AgPd2Sn (space group F-43m) | DFT-PBEsol | formation energy: -0.30 eV/atom
Li2TaNbO6 (space group R-3), under biaxial strain of -1.2% in the (0001) plane | MACE-MPA-0 (machine-learned potential) | total energy per atom referenced to zero strain: 2.540 meV per atom | average in-plane stress (tensile positive): -3.113 GPa
Sc3Ga2N5 (space group C2/m) | DFT-PBEsol | electron band mass: 0.37 m₀
CuAu-type CuInSe2, under biaxial strain of +1% in the (001) plane | DFT-r2SCAN | strain component in the direction normal to (001): -1.336 %